| Compound | Space group | Case | Theory | Remark | Result |
|---|---|---|---|---|---|
| LiGaSi2O6 | C2/c | Bi substituting for Si, 1 in 8 | r2SCAN meta-GGA | - | net μ_spin per cell 1 μ_B; largest local magnetic moment (spin contribution) 0.254 μ_B |
| triclinic Sr4Ni4SbAs3N2 | No. 1 | - | r2SCAN meta-GGA | - | DOS within ~0.4 eV of E_F 0.577 states/eV per atom; mixing enthalpy with respect to C2/m Sr2Ni2As2N and C2/m Sr2Ni2Sb2N 11.83 meV per atom |
| rhombohedral LuBiO2 | No. 166 | (11-20) surface, 5.1 Å thin film | vdW-DF-cx | - | γ_surf 1.2 J/m^2 |
| Zr2NiAu3Al2 | P3m1 | neutral C interstitial, 32-atom cell, from the pure elements | DFT (PBEsol) | - | energy of formation 0.7 eV |
| trigonal ZrMoCN | No. 143 | neutral V_Mo center (6-fold site), simulation box of 36 atoms | MS1 | - | DOS within ~0.4 eV of E_F 0.353 states/eV per atom |
| Ta2W2Se7Te | Pm | Sc substituting for Ta (next to 5 Se and 1 Te), 1 in 4 | PET-OMat-S (machine-learned potential) | doubtful: it includes the strain energy of another functional's geometry | energy of substitution -0.3 eV |
| monoclinic In3Ga3SSe5 | No. 8 | 2D form, 1L | HISS | - | calculated E_gap 2.8 eV |
| monoclinic InGa3Al2As6 | No. 5 | (100) surface, 18.2 Å thin film | HSE06 hybrid DFT | - | E_vac − E_CBM 4.0 eV |